First-principles data

Q: What does CCSD(T)//ωB97X-D3(BJ) give for the gas-phase electron-impact dissociative ionization e + WClBr → WBr⁺ + Cl + 2e (remark: not checked against measurements; a ground state's spin is unsure)?
A: The thermochemical threshold at 0 K is 12.27 eV.